DFT results

compound	experiment	functional	result
CdGeP2 chalcopyrite	formation enthalpy = -97.2 kJ/mol	r2SCAN	formation energy -0.17 eV/atom
majindeite (Mo3Mg2O8)	-	r2SCAN	computed band gap 1.99 eV